Simulation summary

Calculations on Ag substituting for Au (site 2 of 3) in La2Au4Ga3Al (C222) (1 in 12) with DFT (r2SCAN) yield a density of electronic states g(E) within roughly 0.4 eV on either side of the Fermi level of 0.461 states/eV per atom.
With r²SCAN+rVV10, we obtain for a $\mathrm{V_{In}}^{0}$ center in monoclinic SnInAg (P2/m) (periodic cell with 24 atoms) a density of electronic states g(E) within roughly 0.4 eV on either side of the Fermi level of 0.372 states/eV per atom.
With r²SCAN+SOC, we obtain for a $\mathrm{V_{Cu}}^{0}$ center (next to 10 Au and 2 Cu) in orthorhombic Cu$_{3}$Au$_{13}$ (Amm2) (periodic cell with 32 atoms) a density of electronic states g(E) within roughly 0.4 eV on either side of the Fermi level of 0.284 states/eV per atom.
Calculations on a $\mathrm{Au_{Pt}}$ center in tetragonal ZnNiPt$_{2}$ (I4/mmm) (1-in-16 replacement) with DFT-PBEsol yield a density of electronic states g(E) within roughly 0.4 eV on either side of the Fermi level of 0.933 states/eV per atom, a DOS spin polarization near E$_{F}$ of -35.71 %, a net spin magnetic moment per cell of 6.727 μ_B and a largest local spin magnetic moment μ$_{spin}$ of 0.626 μ_B.
Calculations on a $\mathrm{Pt_{Ir}}$ center in tetragonal ZnNiIrTa (I-4m2) (1-in-8 replacement) with MS-PBEl yield a density of electronic states g(E) within roughly 0.4 eV on either side of the Fermi level of 0.590 states/eV per atom.
Calculations on a neutral Pu vacancy in PuAl3 (Pm-3m) (32-atom cell) with hybrid DFT (HSE06) (remark: not the ground state) yield a density of electronic states g(E) within roughly 0.4 eV on either side of the Fermi level of 0.397 states/eV per atom, a DOS spin polarization near E$_{F}$ of 14.94 %, a net spin magnetic moment per cell of 35.99 μ_B and a largest local spin magnetic moment μ$_{spin}$ of 4.810 μ_B.
Calculations on a $\mathrm{Se_{Te}}$ center (site 1 of 2) in tetragonal Sc$_{4}$SiTe$_{3}$ (I4/mmm) (1-in-15 replacement) with MS1 yield a density of electronic states g(E) within roughly 0.4 eV on either side of the Fermi level of 0.434 states/eV per atom.
With DFT (r2SCAN), we obtain for a neutral Ni-on-Ti antisite (site 2 of 2) in Ti3Rh2NiGaAl2 (Amm2) (27-atom cell) a density of electronic states g(E) within roughly 0.4 eV on either side of the Fermi level of 0.586 states/eV per atom.
Calculations on monoclinic hafnium tritelluride (HfTe$_{3}$) (P2$_{1}$/m) with rMS-RPBEl yield a density of electronic states g(E) within roughly 0.4 eV on either side of the Fermi level of 0.312 states/eV per atom.
With DFT (r2SCAN), we obtain for a $\mathrm{Te_{i}}^{0}$ center in cubic CsTe$_{2}$O$_{6}$ (Fd-3m) (periodic cell with 36 atoms) a density of electronic states g(E) within roughly 0.4 eV on either side of the Fermi level of 0.001 states/eV per atom.
With DFT-PBEsol, we obtain for a $\mathrm{Al_{Pd}}^{0}$ center (site 1 of 5) in tetragonal AlPd$_{12}$Sc$_{3}$ (P4/mmm) (periodic cell with 32 atoms) a density of electronic states g(E) within roughly 0.4 eV on either side of the Fermi level of 0.494 states/eV per atom.
With DFT (LDA), we obtain for tetragonal Mo$_{23}$HfGe$_{8}$ (I-4m2) a density of electronic states g(E) within roughly 0.4 eV on either side of the Fermi level of 0.502 states/eV per atom.